DFT results

the study of a defect (r²SCAN, along one configuration coordinate) run on Ba3La4O9 (R3), Pb on O's site finished: width of the defect's emission band at half its height, at 300 K = 0.62 eV, defect's Huang-Rhys factor = 47.6
r²SCAN run on Zn15OsO16 (P1) finished: formation energy = -1.45 eV per atom
r²SCAN run on SrCuBi(11-24) surface (P6_3/mmc) finished: surface energy = 0.64 J/m²
r²SCAN+rVV10 run on Ta8Ru(301) surface (I4/mmm) finished: surface energy = 3.01 J/m²
r²SCAN run on TiIr2 (Cmmm) finished: formation energy = -0.85 eV per atom
r²SCAN run on CaAg2 (P6_3/mmc) finished: magnetic moment = 0.00 μB per atom
r²SCAN+rVV10 run on SbAsTe3(100) surface (C2/m) finished: ionization energy = 4.84 eV
r²SCAN run on cattierite (CoS2), (210) surface plane finished: surface energy = 0.90 J/m²